{"formula": "SiH3SiH2/NiSi(111) adsorption system (Ni/Si-terminated, 7.8 Ni/nm² preadsorbed)", "case": "surface cell area 1.16 nm²", "xc": "rev-vdW-DF2", "remark": "an adsorbate has partly split; an adsorbed state may be short-lived", "shortest Si-Ni distance (adsorbate Si, surface Ni) [Å]": 2.24, "shortest bond between an Si atom of the adsorbate and an Si atom of the surface [Å]": 2.65, "shortest H-Ni distance (adsorbate H, surface Ni) [Å]": 1.60, "longest Si-H bond length in the adsorbate [Å]": 1.69, "Si–Si bond distance in the adsorbate [Å]": 2.90}